isolated system of one neutral nitrogen atom and one neutral silicon atom, lowest electronic state identified by scalar-relativistic r2SCAN => energy of the HOMO with the atoms 0.4 Å apart -3.55 eV, energy of the HOMO with the atoms 0.45 Å apart -3.32 eV, energy of the HOMO with the atoms 0.5 Å apart -3.14 eV, energy of the HOMO with the atoms 0.6 Å apart -2.89 eV, energy of the HOMO with the atoms 0.7 Å apart -2.70 eV, energy of the HOMO with the atoms 0.8 Å apart -2.36 eV
wurtzite GaN [P63mc], Ge on Ga's site next to interstitial F, charge 0, atom: F with 1 Ge at 1.95 Å, 2 Ga at 1.99 Å and 6 N at 2.28 to 2.42 Å, part of the defect by PBEsol ΔSCF on r2SCAN geometries (remark: such values missed their lab check, which had only other elements) => F 1s XPS chemical shift vs. F on the N site (q = +2) -2.55 eV
bare Ru(0001), reaction NH3 → NH2* + H* (dissociative adsorption), 1.01 nm² cell by rev-vdW-DF2//r2SCAN+rVV10 (remark: r2SCAN+rVV10 missed its lab check on barriers) => transition-state energy relative to the adsorbed state 1.20 eV, transition state energy with respect to the isolated reactants 0.02 eV, activation energy of the reverse reaction 1.35 eV
B-substituted Al0.75Sc0.25N in the zinc blende structure, with a B cation site fraction of 8.33%, cell and ions relaxed to zero stress, single Al32Sc12B4N48 SQS cell by r2SCAN+rVV10 => N effective coordination number 3.3, average first-shell bond length of N 1.849 Å